tetragonal MgKCsS2 (#115) by DFT (PBEsol) (remark: without LO-TO splitting) -> highest phonon wavenumber at q = 0 (without LO–TO splitting) 272 1/cm
tetragonal ZnCaO2 (#141) by DFT (PBEsol) -> mean atomic volume 11.7 A^3/atom
gallium telluride, atomically thin sheet by DFT (PBEsol) -> mean 2D Young's modulus 58.76 N/m
orthorhombic AgPtTa3W3 (#47), -2.25% (001) biaxial strain by r2SCAN meta-GGA -> calculated band gap 0.00 eV